{"formula": "Al3Ni", "sg": "Pnma", "xc": "TASK", "remark": "not checked against measurements", "ballistic-limit conductance per cross-sectional area, current crossing the (001) plane [×10¹⁵ S/m²]": 0.465, "ballistic-limit conductance per cross-sectional area, current crossing the (100) plane [×10¹⁵ S/m²]": 0.412, "ballistic-limit conductance per cross-sectional area, current crossing the (010) plane [×10¹⁵ S/m²]": 0.517, "ballistic-limit conductance per cross-sectional area, current crossing the (110) plane [×10¹⁵ S/m²]": 0.480, "ballistic-limit conductance per cross-sectional area, current crossing the (101) plane [×10¹⁵ S/m²]": 0.446, "ballistic-limit conductance per cross-sectional area, current crossing the (011) plane [×10¹⁵ S/m²]": 0.475}